Calculated properties

Si (space group Fd-3m), Te on Si's site at the 90° Shockley partial, Burgers vector 1/6⟨112⟩, line along ⟨110⟩, glide plane (111), core structure: glide set, with the double-period reconstruction, one defect per 15.4 Å of line by r2SCAN => distance between tellurium and its closest atom in the bulk, charge +2 2.63 Å, Löwdin charge of Te in the bulk, charge state +2 0.43 e
Hf (space group P63/mmc), Te substituting for Hf at the I2 intrinsic stacking fault on (0001) by r2SCAN => distance between tellurium and its closest atom, for Te on the site nearest the fault plane 3.14 Å, shortest interatomic distance to Te at a site far from the fault 3.14 Å, ΔV_rel at a site remote from the fault plane -2.5 Å3